Computed values

- the gas-phase dissociation TaHCl⁺ → TaCl⁺ + H: ωB97M-V//ωB97X-D3(BJ) (remark: not checked against measurements) D(0 K) 2.94 eV
- hydrogenated amorphous Si network (H₁₂Si₁₀₈) in which 10% of the atoms are H, one HCl molecule, deepest energy well in a single cell, centered 2.38 Å from the closest atom of the undisturbed matrix, with a closest contact of 2.23 Å between H and Si: PBE0-D3(BJ) on r2SCAN+rVV10 geometries (remark: not checked against measurements; a learned potential made the glass; for the intact gas, which may also react with the glass) solution energy E_sol (gas-phase reference, negative = bound) -0.25 eV
- nickel monoaluminide (Pm3̄m), freestanding [100]-oriented nanowire, 0.79 nm in diameter,, 12-atom Al₆Ni₆ repeat unit, axial transport at 300 K: RPBE on rescaled r2SCAN geometries (remark: not checked against measurements; functionals differ widely on its moments; its moments gain little, and may vanish with more k-points) conductance in the ballistic limit 6.87 G₀, area-specific ballistic conductance G_bal/A 1.04 ×10¹⁵ S/m², specific ballistic conductance (G/A) divided by its bulk value 1.08, σ/σ_bulk (same constant τ) 0.606
- wurtzite gallium nitride (P6₃mc), Mo incorporated on the Ga sublattice, lowest-energy configuration for each charge state: HSE06 (remark: not checked against measurements) lowest eigenvalue of the elastic dipole tensor in charge state +2, with the Fermi level at the VBM (positive for lattice expansion) 1.8 eV, elastic dipole P_mid (intermediate eigenvalue, positive for outward expansion of the crystal), charge +2, EF = VBM 8.6 eV, maximum principal elastic dipole, charge +2, EF − E_VBM = 0 (positive for expansion) 10.0 eV
- second intermediate in the aqueous cleavage of the Si-Si bond of SiF-Si under the dimer of a nine-atom cage cut from Si(100) and capped with H (a cluster model of silicon) by OH⁻, 3 further explicit waters, etchant at 1 mol/L, associative path; at this point: with the bond broken and a new group on the center: ωB97M-V/SMD//B3LYP-D4 IAO atomic charge at the Si centre 1.15 e, partial charge on the leaving silicon from intrinsic atomic orbital analysis -0.34 e, Si-O Wiberg bond order (new bond) 0.81
- rock-salt GaN co-doped with 12.5 at.% Zn and 12.5 at.% Ti (cation basis), zero stress, one Ga₃₆Zn₆Ti₆N₄₈ special quasirandom structure (SQS): PBEsol (remark: not checked against measurements) unit-cell dimension a 4.239 Å
- germanium (Fd3̄m), Frank partial at the edge of an interstitial-type faulted loop, Burgers vector 1/3⟨111⟩, line along ⟨110⟩, fault plane (111), core structure: 5/7 ring, with every atom fourfold, dipole array with cores 20 Å apart: HSE06 on r2SCAN geometries (remark: not checked against measurements; the cell has little or no gap, so it may not be converged) E_core + Eel + ESF per unit length of dislocation 0.957 eV/Å
- wurtzite Al0.75Sc0.25N with Y on 8.33% of the cation sites, stress-free, one quasi-random Al32Sc12Y4N48 cell, uniform polarization reversal through the layered hexagonal structure: LDA spontaneous polarisation along c, taken as half the switched charge 107.7 μC/cm2